Computed values

ScIrFeB2 (I-4m2) by DFT-r2SCAN => bulk modulus K 223 GPa